{"compound": "B6PN3Sb2", "space_group": "P3m1", "method": "DFT (r2SCAN)", "density of electronic states g(E) within roughly 0.4 eV on either side of the Fermi level [states/eV per atom]": 0.188}
{"compound": "Ba2CoCuN2", "space_group": "Pmmm", "method": "DFT (PBEsol)", "density of electronic states g(E) within roughly 0.4 eV on either side of the Fermi level [states/eV per atom]": 0.571, "largest single-site spin moment (m_max) [μB]": 0.761}
{"compound": "trigonal ordered Zr0.25Ti0.75Se1.5Te0.5", "space_group": "P3m1", "method": "MS-PBEl", "density of electronic states g(E) within roughly 0.4 eV on either side of the Fermi level [states/eV per atom]": 0.335}
{"compound": "orthorhombic As4 Cu4 Y3", "space_group": "Immm", "method": "DFT (PBEsol)", "density of electronic states g(E) within roughly 0.4 eV on either side of the Fermi level [states/eV per atom]": 0.416}
{"compound": "tetragonal Bi2 Fe1", "space_group": "I4/mcm", "system": "spins up-down-up-down", "method": "DFT-LDA", "density of electronic states g(E) within roughly 0.4 eV on either side of the Fermi level [states/eV per atom]": 1.176, "largest single-site spin moment (m_max) [μB]": 2.283}
{"compound": "LaAg2AlPb", "space_group": "I4mm", "system": "I4mm order with 100% unlike pairs", "method": "DFT (r2SCAN)", "density of electronic states g(E) within roughly 0.4 eV on either side of the Fermi level [states/eV per atom]": 0.382}
{"compound": "tetragonal Cu5 Ru3 Ti8", "space_group": "P4mm", "method": "mBEEF", "density of electronic states g(E) within roughly 0.4 eV on either side of the Fermi level [states/eV per atom]": 0.993}
{"compound": "monoclinic C1 Mn2", "space_group": "C2/m", "system": "spins up-up-down-down", "method": "WC", "density of electronic states g(E) within roughly 0.4 eV on either side of the Fermi level [states/eV per atom]": 0.882, "largest single-site spin moment (m_max) [μB]": 1.595}
{"compound": "tetragonal Cu9 Mn2 Sb1", "space_group": "P4/mmm", "method": "DFT-LDA", "density of electronic states g(E) within roughly 0.4 eV on either side of the Fermi level [states/eV per atom]": 0.571, "spin polarisation in the vicinity of the Fermi level [%]": -46.11, "largest single-site spin moment (m_max) [μB]": 3.453}
{"compound": "low-temperature orthorhombic La2CuO4", "system": "-1.5% uniaxial strain along [010]", "method": "DFT (r2SCAN)", "density of electronic states g(E) within roughly 0.4 eV on either side of the Fermi level [states/eV per atom]": 0.151, "strain energy [meV/atom]": 1.994, "tension-positive uniaxial stress [GPa]": -2.818}
{"compound": "orthorhombic Nb15 V1", "space_group": "Cmmm", "system": "+6.75% shear strain between [001] and [100]", "method": "DFT (r2SCAN)", "density of electronic states g(E) within roughly 0.4 eV on either side of the Fermi level [states/eV per atom]": 1.340, "τ [GPa]": 1.189}
{"compound": "trigonal Hf3 Nb2 Se9 Te1", "space_group": "P3m1", "system": "on the lattice of Hf3V2Se9Te", "method": "DFT (r2SCAN)", "density of electronic states g(E) within roughly 0.4 eV on either side of the Fermi level [states/eV per atom]": 0.318}